PBE+U predicts that Rb3FeSn2O7 (C2/c) has a formation energy per atom of -1.85 eV/atom.

GGA-PBE predicts that ordered Sn0.2Si0.3Ge0.5 (I-4m2) (remark: doubtful: it includes the strain energy of another functional's geometry) has a formation energy per atom of 0.09 eV/atom.

GGA-PBE gives ordered AgAsS1.5Te0.5Se (Cm) a formation energy per atom of 0.01 eV/atom.

MACE-MPA-0 (machine-learned potential) predicts that ordered K0.5Li0.5NbO3 (R32) has a formation energy per atom of -2.54 eV/atom.